LiCu₂Al (Fm3̄m, #225) by r²SCAN+rVV10 -> magnetic moment per atom 0.00 μB per atom
K2PtCl6-type Tl₂ZrCl₆ by r²SCAN+rVV10 -> magnetic moment per atom 0.00 μB per atom